Computed values

SrCd2Si2 in P-3m1 by GGA-PBEsol => ρ × λ parallel to the c axis 15.88 10⁻¹⁶ Ω m²
AlB2-type titanium diboride, biaxially strained by -1% in the (0001) plane by GGA-PBEsol => ρ × λ parallel to the c axis 27.09 10⁻¹⁶ Ω m², energy relative to the unstrained structure 3.663 meV atom⁻¹, mean in-plane stress (negative in compression) -7.224 GPa
HfZrC2 in P4/mmm, 1 + 1 superlattice by RPBE => ρ × λ parallel to the c axis 29.57 10⁻¹⁶ Ω m²
LaRh₂B₂C in #139 by r²SCAN => ρ × λ parallel to the c axis 21.79 10⁻¹⁶ Ω m²